| crystal | symmetry | method | net moment [μB/atom] |
|---|---|---|---|
| LiRuO3 | R3c | DFT-r2SCAN | 0.0 |
| Cs2AgZnS5C5N5 | Pmn2_1, #31 | r2SCAN+rVV10 | 0.0 |